Calculated properties

We ran DFT (r2SCAN) on the (112) surface plane of Cd15 Ge8 P32 Pb1 Si8 (P-4, no. 81) (remark: may be polar) and found that its specific surface energy is 0.8 J/m2. We ran DFT-PBEsol on Al2 In1 Nb1 (I4/mmm, no. 139) and found that its compression modulus is 124 GPa. We ran DFT (r2SCAN) on interstitial H in Y2ScNi2 (R-3) and found that its binding energy of a single interstitial H atom is 0.98 eV, its volume change on inserting one H atom is -2.2 Å^3 and its ΔM_tot of the cell on adding one H atom is 0.00 μB. When the (110) surface plane of Ni11 Y3 (Fm-3m, no. 225) is calculated with DFT (r2SCAN), the specific surface energy is 1.7 J/m2. We ran r2SCAN+D4 on rhombohedral Sb2Te3 (R-3m, no. 166) and found that its compression modulus is 28 GPa. In the lab, it shows a bulk modulus of 44.8 GPa (single crystal). We ran DFT (r2SCAN) on Ta3V6Hg2B16 (R-3m) and found that its magnetic moment per atom is 0.0 μB per atom. When C6 Hf1 Mo3 Ti2 (P6322, no. 182) is calculated with DFT (r2SCAN), the shear modulus is 213 GPa and the elastic modulus is 520 GPa. We ran hybrid DFT (HSE06) on Mg1 Se1 Te1 Zn1 (R3m, no. 160) and found that its magnetic moment per atom is 0.0 μB per atom. We ran DFT (r2SCAN) on CaCe4N6 (C2/m) and found that its theoretical bandgap is 1.3 eV. We ran r2SCAN+U on Ba2 Ce1 O6 Pt1 (Fm-3m, no. 225) and found that its formation energy from the elements is -2.7 eV atom⁻¹. We ran DFT (r2SCAN) on Al1 Ga3 O6 (P-1, no. 2) and found that its energy of the self-trapped hole level above the valence band maximum is 1.90 eV and its EST (hole) is 0.68 eV. We ran hybrid DFT (HSE06) on Ag1 Br3 Ge1 H3 P1 (Pc, no. 7) and found that its mean atomic volume is 26 Å³/atom. We ran HSE06+D3 on Te1 Zn1 (F-43m, no. 216) and found that its theoretical minimum direct energy gap is 2.43 eV, its theoretical energy gap including spin-orbit interaction is 2.12 eV, its ρ_calc is 5.81 g/cc and its decomposition energy ΔEd (compound minus competing phases) is -322 meV per atom. Experimentally, it has a band gap of 2.26 eV (bulk), a band gap of 2.3 eV (zincblende) and a density of 5.7 g/cm³ (300 K). When Ge7 Sn1 (P-43m, no. 215) is calculated with r2SCAN+rVV10, the mean atomic volume is 24 Å³/atom. When N12 Nb2 Re5 W1 (Cm, no. 8) is calculated with DFT (r2SCAN), the ρ_calc is 11.08 g/cc, the decomposition energy ΔEd (compound minus competing phases) is 39 meV per atom, the cohesive energy is 6.16 eV atom⁻¹ and the DOS at the Fermi level is 0.32 per eV per atom. When Sc2Ni12Ge7 (P-6) is calculated with DFT (r2SCAN), the magnetic moment per atom is 0.0 μB per atom. When O5 Ra1 Sn2 (Cmce, no. 64) is calculated with hybrid DFT (HSE06), the magnetic moment per atom is 0.0 μB per atom. We ran DFT (r2SCAN) on Be3 Co1 Mn2 (P63/mmc, no. 194) and found that its magnetic moment per atom is 0.0 μB per atom. When the (01-15) surface plane of In2 Se1 Te2 (R-3m, no. 166) is calculated with DFT (r2SCAN) (remark: perhaps lowered by a distortion), the specific surface energy is 0.1 J/m2. We ran DFT (r2SCAN) on the (10-12) surface plane of Ga2 Li3 N3 (P3m1, no. 156) and found that its specific surface energy is 1.4 J/m2. When He at an interstitial site in Al2 Hf1 O5 (P2/m, no. 10) is calculated with DFT (r2SCAN), the binding energy of a single interstitial He atom is -0.34 eV, the volume change on inserting one He atom is 2.3 Å^3 and the ΔM_tot of the cell on adding one He atom is 0.00 μB. When Ga2 O13 Sn4 Zr1 (P2/m, no. 10) is calculated with hybrid DFT (HSE06), the theoretical bandgap is 3.1 eV. When Al6 C9 Sb2 Zr6 (R-3m, no. 166) is calculated with r2SCAN+rVV10, the formation energy from the elements is -0.6 eV atom⁻¹. We ran hybrid DFT (HSE06) on Lu7AgGe4O20 (P-1) and found that its theoretical bandgap is 1.9 eV. We ran DFT (r2SCAN) on S3 Tl2 (P3m1, no. 156) and found that its magnetic moment per atom is 0.0 μB per atom. When Ga1 Nd1 O12 Pb2 Sr1 Ti3 (P21, no. 4) is calculated with hybrid DFT (HSE06) (remark: 4f levels left out), the theoretical bandgap is 3.5 eV. When In5Zr5Nb4N6 (P3m1) is calculated with DFT (r2SCAN), the mean atomic volume is 16 Å³/atom. We ran DFT (r2SCAN) on MgAl2Ge2 (P-3m1) and found that its magnetic moment per atom is 0.0 μB per atom. We ran DFT (r2SCAN) on the (11-20) surface plane of As5 Ga1 In4 (R3m, no. 160) and found that its ionization energy is 5.1 eV. When Sn1 Te1 Zr1 (P4/nmm, no. 129) is calculated with DFT (r2SCAN), the ρ_calc is 7.60 g/cc, the decomposition energy ΔEd (compound minus competing phases) is -31 meV per atom, the cohesive energy is 4.50 eV atom⁻¹ and the DOS at the Fermi level is 0.22 per eV per atom. Experiment gives Sn1 Te1 Zr1 (P4/nmm) a density of 7.826 g/cm³ (tetragonal, calculated from X-ray cell). When Cs1 Sb3 Si27 (P-31m, no. 162) is calculated with DFT (r2SCAN), the mean atomic volume is 23 Å³/atom. When Ca1 Cs6 Ge8 (Pa-3, no. 205) is calculated with DFT (r2SCAN), the formation energy from the elements is -0.3 eV atom⁻¹.